Computed values

monoclinic Ti3Zr2Si4 (P21/c, #14); r²SCAN; reflectance (450 nm): 45 %; reflectance (550 nm): 49 %; reflectance (633 nm): 50 %; reflectance (650 nm): 49 %